1. PaRu3B (space group Pm-3m): r2SCAN bulk modulus 250 GPa
2. CuBaSb (space group #194): HSE06 calculated least direct gap 0.61 eV
3. Hf6Hg4C5 (space group R-3m): r2SCAN magnetic moment 0.00 μB/atom
4. W<sub>4</sub>KP<sub>5</sub> (space group #194): PBE density 9.29 g/cm³, energy above competing phases 23 meV/atom, cohesive energy 5.59 eV/atom, states at Fermi level 0.32 per eV per atom
5. PtRa (space group #194): r2SCAN formation energy -0.76 eV/atom
6. Al<sub>2</sub>BaSe<sub>4</sub> (space group #66): DD-RSH-CAM with spin-orbit coupling calculated excess of the least direct gap over the band gap by DD-RSH-CAM 0.21 eV
7. L12 Pt<sub>3</sub>Ti, (111)-oriented surface: PBE surface energy 1.66 J/m2
8. threefold-coordinated oxygen vacancy adjacent to Sn and Sc in polar HfO<sub>2</sub> at Δμ(O) = −2 eV: VASP (PBEsol, Makov-Payne) (remark: Fermi level 2 eV below the conduction edge) formation energy 1.55 eV
9. B20 rhenium monosilicide, (100)-oriented surface: PET-MAD, on a structure that it relaxed and DFT didn't adsorption energy of H by a learned potential, which relaxed the structure -0.83 eV, adsorption energy of N by a learned potential, which relaxed the structure -1.15 eV, adsorption energy of H less that of N by a learned potential, which relaxed the structure 0.33 eV
10. AuIn<sub>2</sub> (C<sub>1</sub>) with the In-richness parameter set to 0.2: our DFT code (PBE, five facets) share of the leading facets 40.2 %
11. Si: silicon with 2 O and 1 H added, in charge state −1, structure 735f29: r2SCAN energy from the start -0.59 eV
12. IrRbCsGe (space group #156): r2SCAN formation energy 0.06 eV/atom